BP (F-43m) with Ge on 1.56% of the P sites (6.7×10²⁰ cm⁻³), periodic array of neutral dopants, at the undoped r2SCAN lattice, no spin-orbit coupling by r²SCAN (remark: the same calculation in HSE06 missed its lab check) => m*$_{opt}$ (holes) 0.419 m_e, unscreened Drude plasma energy 1.48 eV